Task: estimate the DD-RSH-CAM result for Na$_{2}$CdSnCl$_{6}$ (R3, #146).
Answer: calculated width of the largest electronic gap close to E$_{F}$ 5.013 eV and calculated electronic gap between occupied and empty levels 5.013 eV

Q: What does HSE06 give for a (0 0 1)-oriented surface of V$_{2}$Mo$_{5}$ (C2/m, #12) (film 20.4 angstroms in thickness)?
A: The calculated E$_{gap}$ is 0.00 eV.

Q: What does SG4 give for a (0 1 0)-oriented surface of Ba$_{2}$IrO$_{3}$ (Immm, #71) (film 6.0 angstroms in thickness) (remark: doubtful: it includes the strain energy of another functional's geometry)?
A: The specific surface energy is 1.17 J m⁻².

Task: estimate the r2SCAN result for a neutral Se vacancy (V$_{\mathrm{Se}}$) (site 2 of 7) in NbW$_{3}$SSe$_{7}$ (Pm, #6) (24-atom supercell, referenced to the pure elements) (remark: doubtful: it includes the strain energy of another functional's geometry).
Answer: E$_{f}$ 3.27 eV

Q: What does PBEsol give for Pb2FeNbO6 (Fm-3m)?
A: The total magnetic moment per atom is 0.49 μB/atom.

Task: estimate the PBEsol result for a (10$\bar{1}$1)-oriented film of Ti$_{3}$In$_{2}$ (thickness ≈ 8 Å, indexed as {411} in the underlying cubic cell).
Answer: E$_{vac}$ − E$_{F}$ 4.17 eV

Q: What does PBEsol give for Bi substituting for Sn (site 1 of 3) in Sr2Cu3ZnSn4 (C222) (1 in 12)?
A: The DOS within ~0.4 eV of E$_{F}$ is 0.357 states/eV per atom.

Task: estimate the v2-sregTM result for a (11$\bar{2}$0)-oriented surface of Pt$_{2}$CuZn (R$\bar{3}$m, #166) (film 8.3 angstroms in thickness).
Answer: DOS within ~0.2 eV of E$_{F}$ 0.534 states/eV per atom

Task: estimate the HSE06 result for the (100) surface of HfNb2Ga2 (P4/mbm) (10.5 Å film) (remark: doubtful: it includes the strain energy of another functional's geometry).
Answer: specific surface energy 2.69 J m⁻²

Q: What does PBEsol give for a N dopant on an O site (N$_{\mathrm{O}}$) (next to 4 Eu) in pyrochlore Eu$_{2}$Sn$_{2}$O$_{7}$ (1 of 28 replaced)?
A: The DOS within ~0.4 eV of E$_{F}$ is 0.754 states/eV per atom, the spin polarization near the Fermi level is 99.84 %, the M$_{tot}$ per cell is 47 μ_B and the maximum local spin moment is 6.067 μ_B.

In experiments on Pt (Fm-3m), the mean surface energy is 2.28 J/m² (at the melting point).
Q: What does PET-MAD-S 1.6 (machine-learned potential) give for a (0001)-oriented surface of Pt (P6$_{3}$/mmc, #194) (film 11.5 angstroms in thickness)?
A: The specific surface energy is 1.46 J m⁻².

Q: What does PET-OMat-S (machine-learned potential) give for HfZr$_{3}$Fe$_{4}$Cu$_{2}$ (P1, #1)?
A: The bulk modulus is 139 GPa.

Task: estimate the HISS result for O substituting for F in FrRhF6 (R-3) (1 in 18) (remark: doubtful).
Answer: calculated width of the largest electronic gap close to E$_{F}$ 2.662 eV

Q: What does TM give for a Li dopant on a Pt site (Li$_{\mathrm{Pt}}$) in Pt$_{2}$B (P6$_{3}$/mmc, #194) (25% Li doping)?
A: The DOS within ~0.4 eV of E$_{F}$ is 0.425 states/eV per atom.

Q: What does TM give for Mo$_{2}$RhAl (P4/mmm, #123)?
A: The calculated E$_{gap}$ is 0.00 eV.

Task: estimate the HSE06 result for a Ti dopant on an Ir site (Ti$_{\mathrm{Ir}}$) (site 1 of 2) in NbIr (Pmma, #51) (1 of 12 replaced) (remark: doubtful: the average over energy may be far from the value at the Fermi level itself, and can even change the other way).
Answer: DOS within ~0.4 eV of E$_{F}$ 0.660 states/eV per atom